bare W(110), reaction HfCp2Me2 → Hf(C5H5)2Me* + Me* (HfCp2Me2 = bis(cyclopentadienyl)dimethylhafnium) at a full inhibitor layer of ethanol (bound by EtOH → C2H5O* + ½ H2; 6.7 per nm²), less one molecule per cell,, 1.48 nm² cell, gas at 10 Pa by transition-state theory on optB88-vdW//r²SCAN+rVV10 (remark: not checked against measurements; a product has no bond to the surface, and might desorb; an unconfirmed saddle; the product can fall back, so it assumes a further step that takes 1 s; the reference layer relaxed to a lower form; with estimated vibrations) => log10(net TOF / s⁻¹) at 150 °C, without competing reactions -21.8, log10(net TOF / s⁻¹) at 250 °C, without competing reactions -20.4, log10(net TOF / s⁻¹) at 350 °C, without competing reactions -19.8
amorphous SiO2 surface bearing 4.1 OH groups per nm², reaction [C2F3O2]* + Mo(CO)6 → [C2F3O2]Mo(CO)5* + CO at a full inhibitor layer of CF3COOH (bound by CF3COOH + OH* → C2O2F3* + H2O; 3.4 per nm²), less one molecule per cell,, supercell area 1.45 nm², p_gas = 10 Pa by transition-state theory on rev-vdW-DF2//r²SCAN+rVV10 (remark: not checked against measurements; an unconfirmed saddle; one patch of a glass that a learned potential made; the separated products may be too high; the slab has a lower form; with estimated vibrations) => log10(net TOF / s⁻¹) at 150 °C, without competing reactions -11.8, log10(net TOF / s⁻¹) at 250 °C, without competing reactions -9.5, log10(net TOF / s⁻¹) at 350 °C, without competing reactions -7.9
amorphous HfO2 with 6.7 OH per nm², reaction Hf(NMe2)4 → HfC8H24N4(H)* (in which the surface's O-H bond parts, with what it took from the surface in brackets; Hf(NMe2)4 = tetrakis(dimethylamido)hafnium) at a full inhibitor layer of pyrrole (bound by pyrrole + OH* → C4H4N* + H2O; 3.3 per nm²), less one molecule per cell,, 1.19 nm² cell, gas at 10 Pa by transition-state theory on optB88-vdW//r²SCAN+rVV10 (remark: not checked against measurements; a product has no bond to the surface, and might desorb; from a constrained structure, not a true saddle; one patch of a glass that a learned potential made; the product can fall back, so it assumes a further step that takes 1 s; with estimated vibrations) => log10(net TOF / s⁻¹) at 150 °C, without competing reactions 1.6, log10(net TOF / s⁻¹) at 250 °C, without competing reactions -2.2, log10(net TOF / s⁻¹) at 350 °C, without competing reactions -5.2
clean Cu(111) surface, reaction [CO2]H* + RuO4 → [CO2]ORuO2(OH)* at a full inhibitor layer of HCOOH (bound by HCOOH → CHO2* + ½ H2; 6.7 per nm²), supercell area 1.48 nm², p_gas = 10 Pa by transition-state theory on rev-vdW-DF2//r²SCAN+rVV10 (remark: not checked against measurements; with estimated vibrations) => log10(net TOF / s⁻¹) at 150 °C, without competing reactions -0.6, log10(net TOF / s⁻¹) at 250 °C, without competing reactions -1.7, log10(net TOF / s⁻¹) at 350 °C, without competing reactions -3.4
hydroxylated ZrO2(-111) in the monoclinic phase, with 4.5 bridging OH/nm², reaction C3H9Si* + H2 → C3H10Si + H* at a full inhibitor layer of (dimethylamino)trimethylsilane (bound by SiMe3(NMe2) + H* → SiC3H9* + C2H7N; 3.0 per nm²), supercell area 1.33 nm², p_gas = 10 Pa by transition-state theory on optB88-vdW//r²SCAN+rVV10 (remark: r2SCAN+rVV10 missed its lab check on layers' densities and losses; with estimated vibrations) => log10(net TOF / s⁻¹) at 150 °C, without competing reactions -23.0, log10(net TOF / s⁻¹) at 250 °C, without competing reactions -18.1, log10(net TOF / s⁻¹) at 350 °C, without competing reactions -14.8, log10(net TOF / s⁻¹) at 450 °C, without competing reactions -12.3
bare TiN(100), reaction Mo(cht)(CO)3 → Mo(cht)(CO)2* + CO* (Mo(cht)(CO)3 = tricarbonyl(cycloheptatriene)molybdenum), 1.16 nm² cell, gas at 10 Pa by transition-state theory on rev-vdW-DF2//r²SCAN+rVV10 (remark: this method missed its lab check on sticking probabilities; the adsorbed molecule has a nearly broken bond; the product can fall back, so it assumes a further step that takes 1 s) => log10(net TOF / s⁻¹) at 150 °C, without competing reactions -2.7, log10(net TOF / s⁻¹) at 250 °C, without competing reactions 0.2, log10(net TOF / s⁻¹) at 350 °C, without competing reactions 1.3, log10(net TOF / s⁻¹) at 450 °C, without competing reactions -0.4
amorphous Al2O3 surface bearing 7.2 OH groups per nm², reaction O-H* + MoO2Cl2 → O-MoO2Cl* + HCl at a full inhibitor layer of methanesulfonic acid (bound by MeSO3H + OH* → CH3SO3* + H2O; 3.6 per nm²), supercell area 1.11 nm², p_gas = 10 Pa by transition-state theory on rev-vdW-DF2//r²SCAN+rVV10 (remark: not checked against measurements; one patch of a glass that a learned potential made; the slab has a lower form; with estimated vibrations) => log10(net TOF / s⁻¹) at 250 °C, without competing reactions -12.7, log10(net TOF / s⁻¹) at 400 °C, without competing reactions -10.0, log10(net TOF / s⁻¹) at 550 °C, without competing reactions -8.1
clean Ru(0001) surface, reaction MoO2Cl2 → MoO2Cl* + Cl* at a full inhibitor layer of pyridine (bound by pyridine → pyridine*; 2.5 per nm²), less one molecule per cell,, supercell area 1.57 nm², p_gas = 10 Pa by transition-state theory on rev-vdW-DF2//r²SCAN+rVV10 (remark: not checked against measurements; an upper limit; with estimated vibrations) => log10(net TOF / s⁻¹) at 250 °C, without competing reactions 4.2, log10(net TOF / s⁻¹) at 400 °C, without competing reactions 4.2, log10(net TOF / s⁻¹) at 550 °C, without competing reactions 4.1
a-Si3N4 surface bearing 4.3 NH2 groups and 4.3 NH groups per nm², reaction N-H* + Ru(tmm)(CO)3 → N-Ru(CO)3(tmm·H)* (Ru(tmm)(CO)3 = tricarbonyl(trimethylenemethane)ruthenium) at a full inhibitor layer of benzenethiol (bound by PhSH + NH2* → C6H5S* + NH3; 3.4 per nm²), less one molecule per cell,, supercell area 1.16 nm², p_gas = 10 Pa by transition-state theory on ωB97M-V//r²SCAN+rVV10 (remark: not checked against measurements; its edge-sharing tetrahedra may be unusually reactive; one patch of a glass that a learned potential made; the product can fall back, so it assumes a further step that takes 1 s; the slab has a lower form; with estimated vibrations) => log10(net TOF / s⁻¹) at 150 °C, without competing reactions -14.3, log10(net TOF / s⁻¹) at 250 °C, without competing reactions -14.0, log10(net TOF / s⁻¹) at 350 °C, without competing reactions -13.9
clean Mo(110) surface, reaction MoO2Cl2 → MoOCl2* + O* at a full inhibitor layer of butanoic acid (bound by nPrCOOH → C4H7O* + O* + ½ H2; 3.9 per nm²), supercell area 1.54 nm², p_gas = 10 Pa by transition-state theory on optB88-vdW//r²SCAN+rVV10 (remark: not checked against measurements; a lower path may exist; from a constrained structure, not a true saddle; the inhibitors move aside, over an unknown barrier; the rate leaves out the wait in a deeper state, so may be far too fast; the top may be a constrained point on the way into the layer; with estimated vibrations) => log10(net TOF / s⁻¹) at 250 °C, without competing reactions 1.8, log10(net TOF / s⁻¹) at 400 °C, without competing reactions 1.1, log10(net TOF / s⁻¹) at 550 °C, without competing reactions -1.3
clean Pt(111) surface, reaction [C6H6N]H* + HfCl4 → [C6H6N]HfCl3* + HCl at a full inhibitor layer of aniline (bound by aniline → aniline*; 1.8 per nm²), supercell area 1.67 nm², p_gas = 10 Pa by transition-state theory on optB88-vdW//r²SCAN+rVV10 (remark: not checked against measurements; no saddle was found; the products lie above the transition state; with estimated vibrations) => log10(net TOF / s⁻¹) at 150 °C, without competing reactions -8.1, log10(net TOF / s⁻¹) at 250 °C, without competing reactions -4.5, log10(net TOF / s⁻¹) at 350 °C, without competing reactions -3.4